Calculated properties

Si(100) 2×1 with both atoms of every dimer bearing one H, and F in place of 6.8 H per nm², reaction H(surface) + 1/2 F2(g) → F(surface) + 1/2 H2(g), 1.18 nm² cell by rev-vdW-DF2//r2SCAN+rVV10 (remark: r2SCAN+rVV10 missed its lab check on metals) -> cumulative average reaction energy up to this coverage, starting from zero -3.65 eV
initially bare bixbyite In2O3(111), after adsorbing 3.4 HBr per nm², reaction HBr(g) → HBr(surface, split or whole), 1.78 nm² cell by RPBE//r2SCAN+rVV10 (remark: not checked against measurements) -> cumulative average reaction energy up to this coverage, starting from zero -1.41 eV, average reaction energy from 1.7 per nm² to this coverage -0.87 eV
copper (111) surface, bare before adsorption, with 9.1 × 10¹⁴ Cl atoms/cm² adsorbed, reaction 1/2 Cl2(g) → Cl(surface), 0.66 nm² cell by rev-vdW-DF2//r2SCAN+rVV10 (remark: r2SCAN+rVV10 missed its lab check) -> cumulative average reaction energy up to this coverage, starting from zero -1.59 eV, average reaction energy from 6.1 per nm² to this coverage -0.84 eV
pristine rutile TiO2(110) after adsorption of 5.2 HCl/nm², reaction HCl(g) → HCl(surface, split or whole), 1.15 nm² cell by RPBE//r2SCAN+rVV10 (remark: not checked against measurements; a rebuilt layer, which a real surface needn't reach; sensitive to the slab's thickness) -> cumulative average reaction energy up to this coverage, starting from zero -0.29 eV, average reaction energy from 3.5 per nm² to this coverage 0.09 eV